According to PBEsol, Na2SrSnI6 (R3) has a minimum optical phonon frequency ω_min at the Γ point (imaginary modes negative) of 29.07 cm^-1, an average high-frequency dielectric constant of 4.398, an isotropically averaged refractive index n(λ → ∞) of 2.097 and a linear birefringence (e-ray index minus o-ray index) of 0.012.
At the PBEsol level, Zr2N2Se (P63/mmc) (+1% equibiaxial strain in (0001)) shows a minimum optical phonon frequency ω_min at the Γ point (imaginary modes negative) of 73.78 cm^-1.
According to r²SCAN, Ir2PtNi (I-4m2) (+0.75% equibiaxial strain in (001)) has a minimum optical phonon frequency ω_min at the Γ point (imaginary modes negative) of 139.0 cm^-1.
At the EAM (force field) level, TiCoCuAl (Pmmm) (remark: doubtful: it relaxed to a cell whose proportions differ from the given one's by over 8%) shows a minimum optical phonon frequency ω_min at the Γ point (imaginary modes negative) of -68.23 cm^-1.
According to r2SCAN+D3(BJ), ZrSn2S3Se3 (P3m1) (-0.5% equibiaxial strain in (0001)) has a minimum optical phonon frequency ω_min at the Γ point (imaginary modes negative) of 19.46 cm^-1.
According to r²SCAN, ordered Rb0.75Li0.25I2 (Cm) has a minimum optical phonon frequency ω_min at the Γ point (imaginary modes negative) of -124.0 cm^-1, an average high-frequency dielectric constant of 4.016 and an isotropically averaged refractive index n(λ → ∞) of 2.004.
At the PBEsol level, ZnSbO2I (P21/m) shows a minimum optical phonon frequency ω_min at the Γ point (imaginary modes negative) of 44.50 cm^-1.
According to r2SCAN+D3(BJ)-ATM, gahnite (ZnAl2O4) (-2% equibiaxial strain in (110)) has a minimum optical phonon frequency ω_min at the Γ point (imaginary modes negative) of 196.0 cm^-1, an average high-frequency dielectric constant of 3.199 and an isotropically averaged refractive index n(λ → ∞) of 1.788. As measured, unstrained ZnAl2O4 (gahnite, Fd-3m) has a refractive index of 1.8 (at 589 nm).